DFT results

1. bare m-HfO$_{2}$($\bar{1}$11) surface, intact adsorbed Hf(NMe2)4, coverage 0.76 per nm²: r2SCAN on r2SCAN+rVV10 geometries shift of the vacuum level by the adsorbate (relative to the adsorbate-free surface) -0.53 eV
2. (101) surface of α-cristobalite SiO$_{2}$ with NH$_{2}$ at a coverage of 4.9 nm⁻², adsorbed product of the step N-H* + Hf(NEtMe)4 → N-Hf(NEtMe)3* + HNEtMe, coverage 0.61 per nm²: r2SCAN on r2SCAN+rVV10 geometries (remark: one of several forms of this termination; the surface is metastable, as it has a lower form; the product may have lower forms) shift of the vacuum level by the adsorbate (relative to the adsorbate-free surface) 0.37 eV
3. bare amorphous Al2O3, adsorbed atomic O, coverage 0.90 per nm²: r2SCAN on r2SCAN+rVV10 geometries (remark: one small patch, and a learned potential made the glass) shift of the vacuum level by the adsorbate (relative to the adsorbate-free surface) 0.33 eV
4. Si(100)-(2×1), with one Cl on each dimer atom, reacted benzaldehyde (inserted into a surface Si-Si bond), coverage 0.85 per nm²: r2SCAN on r2SCAN+rVV10 geometries (remark: other products may be lower) shift of the vacuum level by the adsorbate (relative to the adsorbate-free surface) -0.37 eV
5. (0001)-oriented β-Si$_{3}$N$_{4}$ with surface concentrations of 6.0 × 10¹⁴ NH$_{2}$/cm² and 6.0 × 10¹⁴ NH/cm², intact adsorbed HfCl4, coverage 0.67 per nm²: r2SCAN on r2SCAN+rVV10 geometries shift of the vacuum level by the adsorbate (relative to the adsorbate-free surface) 1.34 eV